hexagonal lanthanum oxide in P$\bar{3}$m1, trigonal, lanthanum-site zirconium neighboring lanthanum-site silicon, charge +1, spin 1/2, about Cs symmetry, nucleus: La with 7 O at 2.37 to 2.65 Å, 3.6 Å from the atom with the most spin, mean of 2 alike
functional: DD-PBE0 on HSE06 geometries
remark: hardly checked against measurements for such a metal; this charge is never the stable one; the isotropic part lacks core polarization
isotropic ¹³⁹La hyperfine coupling a: 2.56 MHz
axial ¹³⁹La hyperfine coupling b (A∥ = a + 2b): 4.05 MHz